First-principles data

When GaAl3N4 (space group Pm) is calculated with PBEsol+D3(BJ) (remark: doubtful: it includes the strain energy of another functional's geometry), the enthalpy of formation is -1.27 eV per atom.
When trigonal Au3CuBi2In2Sn (space group P3m1, #156) is calculated with PET-OMAD-S (machine-learned potential), the enthalpy of formation is -0.05 eV per atom.
When tetragonal ordered NiS0.5Se0.5 (space group P4mm, #99) is calculated with rev-vdW-DF2, the enthalpy of formation is -0.30 eV per atom.
We ran PBEsol on TiNbAl6 (space group C2/m) (remark: doubtful: it includes the strain energy of another functional's geometry) and found that its enthalpy of formation is -0.41 eV per atom.
We ran PBEsol on CaHfIrZn (space group F-43m) and found that its enthalpy of formation is -0.31 eV per atom.
We ran WC on orthorhombic tridymite (SiO2) (space group C2221) (remark: doubtful: it includes the strain energy of another functional's geometry) and found that its enthalpy of formation is -2.77 eV per atom. As measured, SiO2 (phase not stated) has a formation enthalpy of -217.7 kcal/mol, or -3.147 eV/atom (298 K, crystalline).
When orthorhombic Ba2SnPbHf4O12 (space group Pmm2, #25) is calculated with MACE-MPA-0 (machine-learned potential), the enthalpy of formation is -3.11 eV per atom.
We ran LDA on trigonal Sn3PtSe8 (space group P-3m1, #164) (remark: doubtful: it relaxed to a cell whose proportions differ from the given one's by over 8%) and found that its enthalpy of formation is -0.35 eV per atom.
We ran PET-OMAD-S (machine-learned potential) on a 2D sheet of monoclinic NbW2S6 (space group Cm, #8) (1L nanosheet) (remark: doubtful: it includes the strain energy of another functional's geometry) and found that its enthalpy of formation is -0.99 eV per atom.
When a sheet of Si2GeP3 is calculated with PBE, the enthalpy of formation is -0.11 eV per atom.
We ran PBE on rhombohedral Ca3Si5Ge (space group R3, #146) and found that its enthalpy of formation is -0.37 eV per atom.
When a 2D sheet of ordered Sb2Se0.5S2.5 is calculated with PBE+D3, the enthalpy of formation is -0.21 eV per atom.
When monoclinic HfZr7C5N3 (space group Cm, #8) is calculated with PET-OMat-S (machine-learned potential), the enthalpy of formation is -1.31 eV per atom.
When monoclinic niobium diarsenide (space group C2/m, #12) is calculated with r2SCAN (remark: doubtful: it includes the strain energy of another functional's geometry), the enthalpy of formation is -0.61 eV per atom.
When rhombohedral Ru2N (space group R-3m, #166) is calculated with WC (remark: doubtful: it includes the strain energy of another functional's geometry), the enthalpy of formation is 0.31 eV per atom.
When orthorhombic ordered Ge0.5Si0.5O2 (space group Cmmm, #65) is calculated with PBE, the enthalpy of formation is -2.00 eV per atom.
We ran PBEsol on FeCoPt6Ni4 (space group I4/mmm) and found that its enthalpy of formation is -0.12 eV per atom.
We ran PBEsol on tetragonal ordered Sn0.25Si0.75 (space group I-42d, #122) (remark: doubtful: it includes the strain energy of another functional's geometry) and found that its enthalpy of formation is 0.25 eV per atom.
We ran PBEsol on rock salt barium telluride (space group Fm-3m, #225) and found that its enthalpy of formation is -1.78 eV per atom. Experiment gives BaTe (Fm-3m) a formation enthalpy of -269.6 kJ/mol.
When orthorhombic indium monosulfide is calculated with PBEsol, the enthalpy of formation is -0.53 eV per atom. As measured, it has a formation enthalpy of -138.1 kJ/mol (298.15 K).
When orthorhombic ordered Sn0.25Si0.75O2 (space group Pmmm, #47) is calculated with PBE, the enthalpy of formation is -2.07 eV per atom.
When ThCr2Si2-type BaPd2As2 is calculated with PW91 (remark: doubtful: it includes the strain energy of another functional's geometry), the enthalpy of formation is -0.80 eV per atom.
We ran r²SCAN+D4 on a 2D sheet of rhombohedral Bi3Se4 (space group R-3m, #166) (1L nanosheet) and found that its enthalpy of formation is -0.32 eV per atom.
When tetragonal Hf3Ge2 (space group P4/mbm, #127) is calculated with LDA (remark: doubtful: it includes the strain energy of another functional's geometry), the enthalpy of formation is -0.78 eV per atom.